According to a collision-limit estimate on ωB97M-V//PBE0-D3(BJ), the gas-phase reaction InPh3 → InPh2 + Ph (remark: not checked against measurements) has a log10 of an upper bound on the high-pressure rate constant in s⁻¹ (200 °C) of -14.8, a log10 of an upper bound on the high-pressure rate constant in s⁻¹ (300 °C) of -8.6 and a log10 of an upper bound on the high-pressure rate constant in s⁻¹ (400 °C) of -4.3.
According to a collision-limit estimate on CCSD(T)//PBE0-D3(BJ), the gas-phase reaction Mo(NH2)5 → Mo(NH2)4 + NH2 (remark: not checked against measurements) has a log10 of an upper bound on the high-pressure rate constant in s⁻¹ (200 °C) of -11.9, a log10 of an upper bound on the high-pressure rate constant in s⁻¹ (300 °C) of -7.0 and a log10 of an upper bound on the high-pressure rate constant in s⁻¹ (400 °C) of -3.5.
At the a collision-limit estimate on CCSD(T)//PBE0-D3(BJ) level, the gas-phase reaction GeH3(NCO) → GeH3 + NCO (remark: not checked against measurements) shows a log10 of an upper bound on the high-pressure rate constant in s⁻¹ (200 °C) of -27.3, a log10 of an upper bound on the high-pressure rate constant in s⁻¹ (300 °C) of -19.5 and a log10 of an upper bound on the high-pressure rate constant in s⁻¹ (400 °C) of -14.0.
According to a collision-limit estimate on ωB97M(2)//PBE0-D3(BJ), the gas-phase reaction SiH3(tBu) → SiH3 + tBu (remark: not checked against measurements) has a log10 of an upper bound on the high-pressure rate constant in s⁻¹ (200 °C) of -17.6, a log10 of an upper bound on the high-pressure rate constant in s⁻¹ (300 °C) of -11.1 and a log10 of an upper bound on the high-pressure rate constant in s⁻¹ (400 °C) of -6.6.
According to a collision-limit estimate on ωB97M-V//PBE0-D3(BJ), the gas-phase reaction OsO2 → OsO + O (remark: not checked against measurements; unsure, as CCSD(T) disagrees; spin-orbit coupling is treated only roughly; a ground state's spin is unsure) has a log10 of an upper bound on the high-pressure rate constant in s⁻¹ (200 °C) of -49.5, a log10 of an upper bound on the high-pressure rate constant in s⁻¹ (300 °C) of -38.0 and a log10 of an upper bound on the high-pressure rate constant in s⁻¹ (400 °C) of -30.0.
At the a collision-limit estimate on ωB97M-V//PBE0-D3(BJ) level, the gas-phase reaction SiH2(NMe3) → SiH2 + NMe3 (remark: not checked against measurements) shows a log10 of an upper bound on the high-pressure rate constant in s⁻¹ (200 °C) of 2.7, a log10 of an upper bound on the high-pressure rate constant in s⁻¹ (300 °C) of 5.3 and a log10 of an upper bound on the high-pressure rate constant in s⁻¹ (400 °C) of 7.1.
According to a collision-limit estimate on ωB97M-V//PBE0-D3(BJ), the gas-phase reaction GaCl2(NCO) → GaCl2 + NCO (remark: not checked against measurements) has a log10 of an upper bound on the high-pressure rate constant in s⁻¹ (200 °C) of -25.3, a log10 of an upper bound on the high-pressure rate constant in s⁻¹ (300 °C) of -17.6 and a log10 of an upper bound on the high-pressure rate constant in s⁻¹ (400 °C) of -12.3.
At the a collision-limit estimate on PBE0-D3(BJ) level, the gas-phase reaction SnMe3(NHiPr) → SnMe3 + NHiPr (remark: not checked against measurements) shows a log10 of an upper bound on the high-pressure rate constant in s⁻¹ (200 °C) of -11.6, a log10 of an upper bound on the high-pressure rate constant in s⁻¹ (300 °C) of -6.1 and a log10 of an upper bound on the high-pressure rate constant in s⁻¹ (400 °C) of -2.2.